First-principles data

We ran r2SCAN on HSE06 geometries on the (Li_Ga–Fe_Ga) defect complex in wurtzite GaN (P63mc) (charge +1, spin 3, about Cs symmetry, nucleus: Ga with 4 N at 1.93 to 1.96 Å, 3.2 Å from the atom with the most spin, mean of 2 alike, the lower in isotropic coupling's size of 2 such) (remark: may be spin-contaminated) and found that its ⁶⁹Ga quadrupolar coupling constant CQ is 11.7 MHz and its atomic spin population (Voronoi partitioning) is 0.005 electrons. We ran r2SCAN on HSE06 geometries on Tc on Ga's site in beta-Ga2O3 (C2/m) (charge +1, spin 3/2, on the Ga site with 6 O at a mean 2.00 Å, about Cs symmetry, nucleus: Ga with 4 O at 1.82 to 1.89 Å, 3.45 Å from the atom with the most spin, mean of 2 alike) and found that its ⁶⁹Ga quadrupolar coupling constant CQ is 20.2 MHz and its atomic spin population (Voronoi partitioning) is 0.004 electrons.